DFT results

formula; system; functional; summed IAO partial charge of the outer waters [e]
[CrF2(OH)2(H2O)2]⁻ dissolved in water; octahedral quartet, three unpaired electrons; ωB97M-V/SMD//B3LYP-D4 with 12 explicit outer waters; -0.27
[ZrF2(OH)3(H2O)]⁻ dissolved in water; octahedral, S = 0; ωB97M-V/SMD//B3LYP-D4 with 12 explicit outer waters; -0.28